Computed values

| Crystal | Theory | Result | observed |
|---|---|---|---|
| Im-3m Nb(100) on R-3m BaTiF6(10-10) | r²SCAN+rVV10 | closest atomic contact across the interface 2.12 Å; interface dipole potential step ΔV -0.73 eV | - |
| cubic MgAl₂O₄(111) on hexagonal WS₂(0001) | r²SCAN+rVV10 with HSE06 band edges | valence band lineup (film measured from the substrate) -0.38 eV; conduction band lineup (film measured from the substrate) 5.38 eV | - |
| Ge(110) contacted by La | r²SCAN with HSE06 band edges | barrier height Φ_Bn 0.66 eV; barrier height Φ_Bp -0.01 eV | - |
| orthorhombic Al₄CO₄(010) with a C49 ZrSi₂(001) overlayer | r²SCAN+rVV10 | closest atomic contact across the interface 1.74 Å; interface dipole potential step ΔV -0.27 eV | - |
| tetragonal Ba₂ZrO₄(001) with a hexagonal Ru(101̄0) overlayer | r²SCAN+rVV10 | closest atomic contact across the interface 2.13 Å; interface dipole potential step ΔV 3.52 eV | - |
| β-Ga₁.₅Al₀.₅O₃/β-Al₀.₂₅In₀.₂₅Ga₁.₅O₃ grown on β-Al₀.₂₅In₀.₂₅Ga₁.₅O₃(010) | a dielectric-dependent hybrid + spin-orbit coupling | conduction band lineup (second layer measured from the first layer) -0.449 eV; calculated band gap E_g of the first layer 5.315 eV; calculated band gap E_g of the second layer 4.944 eV | - |
| SiO₂(110) [I4̄2d] on cubic ZnS(110) | r²SCAN+rVV10 with HSE06 band edges | valence band lineup (film measured from the substrate) -2.78 eV; conduction band lineup (film measured from the substrate) 1.64 eV | the interface of SiO2 with ZnS: valence band offset = 2.8 eV (ZnS's edge is the higher, (111) face) |
| P-3m1 Nd2O2Se(01-11) on Pnma SrZrO3(001) | r²SCAN+rVV10 | work of separation per unit area 1.23 J m⁻²; closest atomic contact across the interface 2.04 Å; interface dipole potential step ΔV -0.33 eV | - |